Calculated properties

Ir<sub>2</sub>CrTi<sub>3</sub> in #123 by r2SCAN => reflectivity for light of wavelength 450 nm 53 %, reflectivity for light of wavelength 550 nm 55 %, reflectivity for light of wavelength 633 nm 56 %, reflectivity for light of wavelength 650 nm 56 %
AlAu<sub>2</sub>Pd<sub>5</sub> in #139 by r2SCAN => bulk modulus B 175 GPa
Al<sub>3</sub>Er<sub>2</sub>Ge<sub>4</sub> in #64 by r2SCAN => unscreened plasma frequency 3.69 eV, rms Fermi velocity ⟨v_F²⟩^(1/2) 6.60 ×10⁵ m/s, interconnect figure of merit ρλ 27.3 ×10⁻¹⁶ Ω m², smallest intraband plasma frequency 1.82 eV, maximum plasma energy ħω_p 5.28 eV, resistivity–mean free path product along the best axis 16.7 ×10⁻¹⁶ Ω m²
cubic TaNaO<sub>3</sub> by r2SCAN+SOC => conduction band spin splitting parameter α<sub>c</sub> 0.00 eV Å